With GFN1-xTB (tight binding), we obtain for GaP (gallium monophosphide) (+2% (110) biaxial strain) a strain energy of 7.781 meV atom⁻¹ and a mean in-plane stress (negative in compression) of 2.695 GPa. With SevenNet-0 (machine-learned potential), we obtain for FePtPd3Ni3 (P-4m2) (+1.5% shear strain between [001] and [100]) a strain energy of 0.645 meV atom⁻¹ and a shear stress of 1.026 GPa. Calculations on Al2AsSb (R3m) (-1.6% (0001) biaxial strain) with r2SCAN (remark: doubtful: it includes the strain energy of another functional's geometry) yield a strain energy of -0.561 meV atom⁻¹. Calculations on C15 Zn2Mg (Fd-3m) (-3% (001) biaxial strain) with PBE (remark: doubtful) yield a strain energy of 15.24 meV atom⁻¹. Calculations on the gold copper germanide AuCu3Ge4 (P2/m) (+3% uniaxial deformation along [100], cell otherwise fixed) with PET-OMat-S (machine-learned potential) yield a strain energy of 7.179 meV atom⁻¹ and a uniaxial stress σ (positive in tension) of 4.319 GPa. With PBE, we obtain for rock-salt stannous selenide (Fm-3m) (+2.4% (110) biaxial strain) a strain energy of 8.828 meV atom⁻¹ and a mean in-plane stress (negative in compression) of 2.065 GPa. Calculations on CdZn4Se5 (I-4m2) (-1.2% biaxial strain in the (001) plane) with PET-MAD-S 1.6 (machine-learned potential) yield a strain energy of 1.576 meV atom⁻¹ and a mean in-plane stress (negative in compression) of -0.889 GPa. Calculations on NbV (Cmmm) (+2.25% shear strain between [100] and [001]) with MACE-MPA-0 (machine-learned potential) yield a strain energy of 0.128 meV atom⁻¹ and a shear stress of 0.129 GPa. Calculations on PdSb2 (palladium diantimonide) (C2/c) (-2.4% (001) biaxial strain) with PBE yield a strain energy of 9.560 meV atom⁻¹ and a mean in-plane stress (negative in compression) of -2.404 GPa. With rigid-ion Morse (force field), we obtain for the magnesium zinc oxide MgZnO2 (Cm) (-1% (010) biaxial strain) a strain energy of 0.901 meV atom⁻¹ and a mean in-plane stress (negative in compression) of -1.179 GPa. With PBE, we obtain for HfTiO4 (hafnium titanate) (P21) (-0.5% [100] uniaxial strain) a strain energy of 0.237 meV atom⁻¹ and a uniaxial stress σ (positive in tension) of -1.145 GPa. Calculations on CuNiSe2S2 (P2/m) (under +6.75% shear between [010] and [100]) with SevenNet-0 (machine-learned potential) yield a strain energy of 1.299 meV atom⁻¹ and a shear stress of 0.402 GPa.